DFT results

| formula | symmetry | case | method | remark | result |
|---|---|---|---|---|---|
| excess Ir atom in non-crystalline HfAl2O5 | - | defect charge +1, EF at mid-gap, mean over cells (lowest-energy site in each) | r²SCAN+rVV10 on r²SCAN geometries | not checked against measurements; a learned potential made the glass; the glass settled further in some cells | solution energy relative to bulk Ir 2.58 eV; dissolution energy with respect to a free Ir atom -4.99 eV |
| hexagonal TaN (tantalum mononitride) | P-6m2 | osmium dopant on a tantalum site | RPBE on r²SCAN geometries | not checked against measurements | solution energy of Os relative to bulk Os and bulk Ta 4.55 eV |
| HfB2 | P6/mmm | interstitial Ti | PBEsol on r²SCAN geometries | not checked against measurements; may not be converged with the cell's size; it pushes an atom of B off its site | solution energy of Ti relative to bulk Ti 12.38 eV |
| cubic Mo3Si (trimolybdenum silicide) | Pm-3n | one Cl atom captured by the Mo monovacancy, Cl coordination: 6 Mo + 3 Si, incl. E_f of the Mo vacancy, μ_Cl from Cl2(g), μ_Mo from elemental Mo | RPBE on rescaled r²SCAN geometries | not checked against measurements | dissolution energy neglecting zero-point vibrations 4.14 eV; energy of solution corrected for zero-point vibrations using r2SCAN frequencies 4.17 eV |
| orthorhombic IrSi (iridium monosilicide) | Pnma | one I atom captured by the Ir monovacancy, I coordination: 6 Si + 4 Ir, incl. E_f of the Ir vacancy, μ_I from I2(g), μ_Ir from elemental Ir | PBEsol on rescaled r²SCAN geometries | not checked against measurements | dissolution energy neglecting zero-point vibrations 5.06 eV; energy of solution corrected for zero-point vibrations using r2SCAN frequencies 5.08 eV |
| Ni2Si | Pnma | Li on Si's site | PBEsol on r²SCAN geometries | not checked against measurements | solution energy of Li relative to bulk Li and bulk Si 1.16 eV |
| cubic NiSi2 (nickel disilicide) | Fm-3m | lanthanum dopant on a nickel site | PBEsol on r²SCAN geometries | not checked against measurements | solution energy of La relative to bulk La and bulk Ni 5.49 eV |
| an extra Ag atom in amorphous HfSiO4 | - | charge 0, mean over cells' lowest sites | DD-PBE0 on r²SCAN geometries | not checked against measurements; a learned potential made the glass; an electronic state is unsure | dissolution energy with respect to a free Ag atom -0.20 eV |
| Ti2AlC | P63/mmc | Be on Al's site | r2SCAN meta-GGA | not checked against measurements | solution energy of Be relative to bulk Be and bulk Al 1.63 eV |
| trigonal W2C (tungsten semicarbide) | P-31m | iridium dopant on a tungsten site | PBEsol on r²SCAN geometries | not checked against measurements | solution energy of Ir relative to bulk Ir and bulk W 1.24 eV |
| hexagonal TaB2 (tantalum diboride) | P6/mmm | platinum interstitial | PBEsol on r²SCAN geometries | not checked against measurements; it pushes an atom of B off its site | solution energy of Pt relative to bulk Pt 6.69 eV |
| cubic Ni3Si (trinickel silicide) | Pm-3m | one S atom captured by the Ni monovacancy, 11 Ni and 1 Si neighbouring S, after migration of one Si from its own sublattice to that of Ni, energy to create the vacancy included, S supplied by H2S liberating H2, Ni removed to a pure Ni reservoir | PBEsol on rescaled r²SCAN geometries | not checked against measurements | dissolution energy neglecting zero-point vibrations 2.17 eV; energy of solution corrected for zero-point vibrations using r2SCAN frequencies 2.07 eV |
| orthorhombic NiSi (nickel monosilicide) | Pnma | vanadium dopant on a nickel site | optB86b-vdW on r²SCAN geometries | not checked against measurements | solution energy of V relative to bulk V and bulk Ni 1.19 eV |
| TiAl3 | I4/mmm | P trapped at a vacancy of Al, the lowest of the inequivalent Al sites, P next to 4 Ti and 8 Al, including the vacancy's formation, P taken from PH3 with release of H2, removed Al referred to the pure element | r2SCAN meta-GGA | not checked against measurements | dissolution energy neglecting zero-point vibrations -0.46 eV; dissolution energy including zero-point vibrational energy -0.65 eV |
| sp²-bonded a-BN with one extra Co atom | - | defect charge +2, EF at mid-gap, mean over cells (lowest-energy site in each) | HSE06 on r²SCAN geometries | not checked against measurements; the glass is a bond-switching model; the glass settled further in some cells | dissolution energy with respect to a free Co atom -2.25 eV |
| orthorhombic TiSi2 (titanium disilicide) | Cmcm | one C atom captured by the Ti monovacancy, C coordination: 3 Si + 2 Ti, vacancy E_f included, C ref.: CH4 with H2 evolved, Ti ref.: pure element | r2SCAN meta-GGA | not checked against measurements | dissolution energy neglecting zero-point vibrations 6.08 eV; dissolution energy including zero-point vibrational energy 5.54 eV |